| Formula | Space group | Case | Functional | Remark | Result |
|---|---|---|---|---|---|
| GaAl5As4Sb2 | P3m1 | neutral Sb vacancy (site 1 of 2), supercell of 48 atoms | r²SCAN | - | mean outward shift of the defect site's first shell of neighbours -0.212 Å; largest shift of a host atom 0.460 Å |
| VW2B2 | P4/mbm | neutral W vacancy, supercell of 30 atoms | r²SCAN | - | mean outward shift of the defect site's first shell of neighbours -0.030 Å; largest shift of a host atom 0.055 Å |
| Li2In2SiS6 | Cc | neutral S vacancy (site 6 of 6), supercell of 44 atoms | HSE06 | doubtful: the result may have an error that comes from the set-up or the analysis | mean outward shift of the defect site's first shell of neighbours -0.262 Å |
| Zr2PtSi2 | Immm | neutral Pt-on-Si antisite, 35-atom cell | r²SCAN | - | mean outward shift of the defect site's first shell of neighbours 0.100 Å; largest shift of a host atom 0.112 Å |
| Pd9In2Sb | P4/mmm | neutral In on the Pd site (site 4 of 4), supercell of 24 atoms | r²SCAN | - | mean outward shift of the defect site's first shell of neighbours 0.038 Å; largest shift of a host atom 0.210 Å |
| CdSnGe2O7 | Imma | neutral Sn-on-Cd antisite, 44-atom cell | HSE06 | - | mean outward shift of the defect site's first shell of neighbours 0.051 Å; largest shift of a host atom 0.093 Å |
| Zr2PtNiGe4 | Pm | neutral Ni on the Ge site (next to 3 Ge, 2 Ni, 1 Pt and 3 Zr), supercell of 32 atoms | PBEsol | - | mean outward shift of the defect site's first shell of neighbours -0.074 Å; largest shift of a host atom 0.303 Å |
| Lu2O2S | P-3m1 | neutral S vacancy, supercell of 30 atoms | HSE06 | - | mean outward shift of the defect site's first shell of neighbours -0.023 Å; largest shift of a host atom 0.028 Å |
| TaVFe4 | F-43m | neutral Ta on the vanadium site, supercell of 24 atoms | r²SCAN | - | mean outward shift of the defect site's first shell of neighbours 0.018 Å; largest shift of a host atom 0.076 Å |
| AuSbTe2 | Cmmm | neutral Sb on the Te site, supercell of 32 atoms | r²SCAN | - | mean outward shift of the defect site's first shell of neighbours -0.039 Å; largest shift of a host atom 0.103 Å |
| BaAuAl2Ge | I4mm | neutral Al-on-Au antisite, 25-atom cell | r²SCAN | - | mean outward shift of the defect site's first shell of neighbours 0.023 Å; largest shift of a host atom 0.062 Å |
| NaInSb | P1 | neutral In vacancy (9-fold site), supercell of 36 atoms | r²SCAN | - | mean outward shift of the defect site's first shell of neighbours -0.379 Å; largest shift of a host atom 1.978 Å |